Simulation summary

[r2SCAN] a-InGaZnO₄ (low density, 5.24 g/cc), Zn atom (with a share of the trapped electrons; neighbours O at 1.91 and 1.97 Å; nearest metal In at 2.63 Å; 1.79 Å from the defect) at an O vacancy (charge 0; the missing O was bonded to 1 In and 3 Zn; nearest metals Zn at 1.8 Å, In at 1.9 Å, Zn at 2.3 Å and Zn at 2.7 Å) (remark: a learned potential made the glass): gain of s electrons in the atom's sphere (relative to the same atom without the defect) = 0.05